{"compound": "CoCuSi4", "space_group": "R-3m", "method": "MACE-MPA-0 (machine-learned potential)", "c44 [GPa]": 25.66}
{"compound": "Re3N(11-20) surface", "space_group": "P-6m2", "system": "d_slab = 8.4 Å", "method": "rev-vdW-DF2", "remark": "doubtful: it includes the strain energy of another functional's geometry", "E_surf [J/m²]": 4.18}
{"compound": "ordered LiAl0.5Ga0.5O2", "space_group": "C2221", "method": "HSE06@PBE", "calculated energy band gap [eV]": 5.51}
{"compound": "NbS2", "system": "neutral S-on-Nb antisite (SNb) in a sheet, calculated in a cell of 36 atoms", "method": "DFT (r2SCAN)", "remark": "doubtful", "average DOS within approximately ±0.4 eV of the Fermi level [states/eV per atom]": 0.488}